zinc vanadium oxide (Zn2VO4) (C2/m) was studied in r2SCAN+U, where its bulk elastic modulus equals 77 GPa.
intermetallic Ti2Nb2Rh (I4/mmm) was studied in DFT (r2SCAN), where its bulk elastic modulus equals 170 GPa.
intermetallic Y8CuGa2 (C2/m) was studied in DFT (r2SCAN), where its bulk elastic modulus equals 51 GPa.
C6H10MnN8O (P-1) was studied in r2SCAN+rVV10, where its bulk elastic modulus equals 19 GPa.
Within DFT (r2SCAN), monoclinic RbTaO3 (C2/m) is found to have a bulk elastic modulus of 76 GPa.
Zr5Te6 (P-3m1) was studied in r2SCAN+rVV10, where its bulk elastic modulus equals 78 GPa.
RbLi6SbO6 (R-3m) was studied in DFT (r2SCAN), where its bulk elastic modulus equals 98 GPa.
AuSbSe3 (C2/m) was studied in r2SCAN+rVV10, where its bulk elastic modulus equals 27 GPa.
Within DFT (r2SCAN), intermetallic BaCa3Mg2 (P4/mmm) is found to have a bulk elastic modulus of 18 GPa.
V2(PO4)3 (P-1) was studied in r2SCAN+U, where its bulk elastic modulus equals 62 GPa.
Within DFT (r2SCAN), LaPt2Zn (R-3m) is found to have a bulk elastic modulus of 108 GPa.
intermetallic MgRh3 (Imm2) was studied in DFT (r2SCAN), where its bulk elastic modulus equals 203 GPa.
Within DFT (r2SCAN), NiPt2 (I4/mmm) is found to have a bulk elastic modulus of 247 GPa.
iron oxide (Fe9O10) (P-1) was studied in r2SCAN+U, where its bulk elastic modulus equals 165 GPa.
Within DFT (r2SCAN), intermetallic FeBi2 (I4/mcm) is found to have a bulk elastic modulus of 67 GPa.
CoTeSe2 (P21/m) was studied in r2SCAN+rVV10, where its bulk elastic modulus equals 30 GPa.